{"compound": "Sc2Ti2Sb2N", "space_group": "I4/mmm", "method": "r2SCAN", "energy of formation [eV per atom]": -1.18}
{"compound": "cubic Cd₄Be₃Si₃O₁₂Te", "space_group": "P4̄3n", "method": "r2SCAN", "energy of formation [eV per atom]": -2.40}
{"compound": "triclinic Ge₇Si₂₅", "space_group": "P1", "method": "r2SCAN", "energy of formation [eV per atom]": 0.01}
{"compound": "triclinic magnesium tantalum vanadium oxide (MgTaV₂O₆)", "space_group": "P1", "method": "r2SCAN+U", "energy of formation [eV per atom]": -2.81}
{"compound": "Ca2IrZn3Ga4", "space_group": "P-4m2", "method": "r2SCAN", "energy of formation [eV per atom]": -0.43}
{"compound": "rhombohedral intermetallic Fe₆Co", "space_group": "R3̄", "method": "r2SCAN", "energy of formation [eV per atom]": -0.06}
{"compound": "trigonal CsNaSeF₆", "space_group": "P312", "method": "r2SCAN", "energy of formation [eV per atom]": -2.34}
{"compound": "triclinic C₁₈H₁₂AuS₁₂", "space_group": "P1̄", "method": "r2SCAN+rVV10", "energy of formation [eV per atom]": 0.11}
{"compound": "monoclinic rubidium calcium thorium oxide (Rb₂CaThO₄)", "space_group": "P2/m", "method": "r2SCAN", "energy of formation [eV per atom]": -2.84}
{"compound": "monoclinic manganese palladium antimonide (Mn₂Pd₆Sb)", "space_group": "C2/m", "method": "r2SCAN", "energy of formation [eV per atom]": -0.40}
{"compound": "monoclinic intermetallic Ca₄In₅Ga₂", "space_group": "P2/m", "method": "r2SCAN", "energy of formation [eV per atom]": -0.47}
{"compound": "orthorhombic intermetallic Ba₅IrBi₂", "space_group": "Pnma", "method": "r2SCAN+rVV10", "energy of formation [eV per atom]": -0.86}
{"compound": "triclinic barium lutetium aluminum selenide (Ba₂LuAlSe₅)", "space_group": "P1̄", "method": "r2SCAN+rVV10", "energy of formation [eV per atom]": -2.01}
{"compound": "trigonal TlZnSbF₆", "space_group": "P3", "method": "r2SCAN", "energy of formation [eV per atom]": -2.34}
{"compound": "NbVAl2", "space_group": "I4/mmm", "method": "r2SCAN", "energy of formation [eV per atom]": -0.31}
{"compound": "monoclinic intermetallic FeCo₅", "space_group": "C2/m", "method": "r2SCAN", "energy of formation [eV per atom]": -0.07}
{"compound": "tetragonal MnPaSi₂O₈", "space_group": "I4̄m2", "method": "r2SCAN+U", "energy of formation [eV per atom]": -2.98}
{"compound": "tetragonal intermetallic VSn₂", "space_group": "I4/mcm", "method": "r2SCAN", "energy of formation [eV per atom]": -0.08}
{"compound": "hexagonal intermetallic Ba₄IrCuZn₂", "space_group": "P6̄m2", "method": "r2SCAN+rVV10", "energy of formation [eV per atom]": -0.19}
{"compound": "orthorhombic intermetallic La₄Pt₃Ag", "space_group": "Pmm2", "method": "r2SCAN", "energy of formation [eV per atom]": -1.02}
{"compound": "Sc2CuAl3", "space_group": "P63/mmc", "method": "r2SCAN", "energy of formation [eV per atom]": -0.51}
{"compound": "ferroelectric (NH₄)₂SO₄", "measured": "(NH4)2SO4 (Pnma): formation enthalpy -281.9 kcal/mol (298 K)", "method": "r2SCAN+rVV10", "energy of formation [eV per atom]": -0.92}
{"compound": "Rb2LiDyBr6", "space_group": "Fm-3m", "method": "r2SCAN+rVV10", "energy of formation [eV per atom]": -2.03}
{"compound": "triclinic C₆H₁₂K₂MnN₈O₁₆", "space_group": "P1̄", "method": "r2SCAN+U+rVV10", "energy of formation [eV per atom]": -0.73}